First-principles data

Crystal; Case; Theory; Lattice parameter a [Å]; Cell length b [Å]; Mean nearest-neighbour (NN) spacing [Å]; Vertical distance between the top and bottom atoms [Å]
LaTaSi3; (11-20) film, thickness t ≈ 9 Å (ordered-cell indices); GGA-PBEsol; 5.719; 10.70; 2.553; 8.597